1. diamond cubic Si (space group Fd-3m), complex of substitutional indium and substitutional carbon, charge 0, spin 1/2, about Cs symmetry, nucleus: Si with 3 Si at 2.32 to 2.34 Å and 1 In at 2.61 Å, with the most spin, mean of 2 alike: DD-PBE0 on HSE06 geometries (remark: the cell is far too small for this state) spin density integrated over the atom's Voronoi cell 0.068 electrons
2. cubic InP (space group F-43m), complex of an interstitial hydrogen atom and boron at the indium position, charge 0, spin 1/2, about C3v symmetry, nucleus: In with 4 P at 2.56 to 2.57 Å, 10.76 Å from the atom with the most spin, mean of 3 alike: r²SCAN on HSE06 geometries (remark: this charge is never the stable one) spin density integrated over the atom's Voronoi cell 0.001 electrons
3. monoclinic HfO2 (space group P21/c), complex of tungsten at the hafnium position and lanthanum at the hafnium position, charge -2, spin 3/2, about C1 symmetry, nucleus: Hf with 7 O at 2.06 to 2.19 Å, 3.2 Å from the atom with the most spin: PBEsol on HSE06 geometries spin density integrated over the atom's Voronoi cell 0.015 electrons
4. diamond (C), substitutional cadmium, charge 0, spin 1, about C3v symmetry, nucleus: C with 3 C at 1.49 Å and 1 Cd at 1.89 Å, 3.15 Å from the atom with the most spin: r²SCAN on HSE06 geometries spin density integrated over the atom's Voronoi cell 0.001 electrons
5. hexagonal La2O3, complex of the oxygen vacancy and hafnium at the lanthanum position, charge 0, spin 1/2, on the O site with 4 La at a mean 2.39 Å, about Cs symmetry, nucleus: La with 6 O at 2.34 to 2.76 Å, 3.86 Å from the atom with the most spin: HSE06 (remark: this charge is never the stable one) spin density integrated over the atom's Voronoi cell 0.109 electrons, s-orbital spin population in the atom's PAW sphere 0.002 electrons, p-projected spin magnetization within the atom's PAW sphere 0.007 electrons, d-orbital spin population in the atom's PAW sphere 0.037 electrons, f-orbital spin population in the atom's PAW sphere 0.004 electrons
6. hafnon (HfSiO4), complex of yttrium at the hafnium position and boron at the silicon position, charge -1, spin 1/2, about Cs symmetry, nucleus: O with 1 B at 1.49 Å and 2 Hf at 2.21 to 2.45 Å, 2.04 Å from the atom with the most spin: r²SCAN on HSE06 geometries spin density integrated over the atom's Voronoi cell 0.464 electrons
7. 3C-SiC (space group F-43m), Cr on Si's site, 3C polytype, charge 0, spin 1, about Td symmetry, nucleus: Si with 4 C at 1.88 to 1.89 Å, 3.09 Å from the atom with the most spin, mean of 12 alike: HSE06 spin density integrated over the atom's Voronoi cell 0.008 electrons, s-orbital spin population in the atom's PAW sphere 0.003 electrons, p-projected spin magnetization within the atom's PAW sphere 0.005 electrons, d-orbital spin population in the atom's PAW sphere -0.001 electrons
8. ZrHfO4 (space group Pc), complex of an interstitial hydrogen atom and tantalum at the hafnium position, polar orthorhombic phase, Hf and Zr in alternate (001) planes, charge +1, spin 1/2, about C1 symmetry, nucleus: Zr with 7 O at 2.04 to 2.25 Å, 3.46 Å from the atom with the most spin: r²SCAN on HSE06 geometries (remark: this charge is never the stable one) spin density integrated over the atom's Voronoi cell 0.013 electrons
9. diamond-cubic Ge (space group Fd-3m), interstitial carbon atom, at the measured lattice, charge +1, spin 1/2, about C2v symmetry, nucleus: Ge with 4 Ge at 2.43 to 2.45 Å, 3.44 Å from the atom with the most spin, mean of 4 alike: r²SCAN on HSE06 geometries spin density integrated over the atom's Voronoi cell 0.028 electrons
10. alpha-GaN, complex of the nitrogen vacancy and manganese at the gallium position, charge +3, spin 2, about Cs symmetry, nucleus: Mn with 3 N at 1.88 to 1.91 Å, part of the defect and with the most spin: PBEsol on HSE06 geometries spin density integrated over the atom's Voronoi cell 3.589 electrons
11. wurtzite AlN (space group P63mc), complex of sulfur at the nitrogen position and hafnium at the aluminum position, charge 0, spin 1, about C3v symmetry, nucleus: Al with 4 N at 1.84 to 1.91 Å, 3.2 Å from the atom with the most spin, mean of 6 alike: r²SCAN on HSE06 geometries spin density integrated over the atom's Voronoi cell 0.031 electrons
12. ZB GaAs, interstitial tantalum atom, charge +2, spin 3/2, about Td symmetry, nucleus: Ga with 4 As at 2.45 to 2.46 Å, 8.39 Å from the atom with the most spin, mean of 24 alike: DD-PBE0 on HSE06 geometries spin density integrated over the atom's Voronoi cell 0.002 electrons
13. cubic GaP, complex of the gallium vacancy and nitrogen at the phosphorus position, charge -1, spin 1, about C3v symmetry, nucleus: P with 4 Ga at 2.36 to 2.37 Å, 3.92 Å from the atom with the most spin, mean of 3 alike: DD-PBE0 on HSE06 geometries spin density integrated over the atom's Voronoi cell 0.032 electrons
14. baddeleyite (ZrO2), cobalt at the zirconium position, charge +2, spin 5/2, about C1 symmetry, nucleus: Co with 6 O at 1.73 to 2.18 Å, part of the defect and with the most spin: PBEsol on HSE06 geometries (remark: a lower, rearranged state exists; the ground state is unsure; another electronic state than HSE06's) spin density integrated over the atom's Voronoi cell 2.250 electrons
15. cassiterite (SnO2), gold at the tin position, charge 0, spin 1/2, about C2h symmetry, nucleus: Sn with 6 O at 2.05 to 2.07 Å, 5.73 Å from the atom with the most spin, mean of 4 alike: DD-PBE0 on HSE06 geometries spin density integrated over the atom's Voronoi cell 0.000 electrons
16. beta-Ga2O3 (space group C2/m), Li on Ga's site next to Si on Ga's site, charge +1, spin 1, on the Ga site with 4 O at a mean 1.84 Å and the Ga site with 4 O at a mean 1.84 Å, about C1 symmetry, nucleus: Ga with 6 O at 1.91 to 2.09 Å, 2.0 Å from the atom with the most spin: HSE06 spin density integrated over the atom's Voronoi cell -0.007 electrons, s-orbital spin population in the atom's PAW sphere -0.004 electrons, p-projected spin magnetization within the atom's PAW sphere -0.007 electrons